| formula | case | method | remark | distance from the attacked Hf to the leaving O [Å] | distance from the attacked Hf to the molecule's N [Å] | distance from the molecule's N to the transferred H [Å] | distance from the leaving O to the transferred H [Å] |
|---|---|---|---|---|---|---|---|
| non-crystalline Hf2Si2O5N2 | reaction Hf-O + NH3 → Hf-NH2 + H-O of one molecule with one Hf-O bond, single 2.24 Å bond chosen for a low TS, attacked Hf in HfO_6 coordination, leaving O in OSi_1Hf_2 coordination with angles of 98° and 142° to the bond, in the product | r²SCAN+rVV10 | a learned potential made the glass; other bonds change too | 3.13 | 2.39 | 2.32 | 1.00 |